| formula | symmetry | system | method | result |
|---|---|---|---|---|
| Mg3CdS4 | P-43m | -1.5% uniaxial strain along [001] | PET-OMAD-S (machine-learned potential) | energy relative to the unstrained cell 0.416 meV/atom; uniaxial stress, positive in tension -0.380 GPa |
| tetragonal ZnPtAl5 | P4/mmm, tetragonal | - | r2SCAN | energy of formation -0.3 eV per atom |
| tetragonal TiVCo2Sb2 | P-4m2, tetragonal | - | optB86b-vdW+SOC | net moment 0.2 μB per atom |
| rhombohedral Y6MoO12 | R-3, rhombohedral | - | HSE06 | calculated band gap 3.6 eV |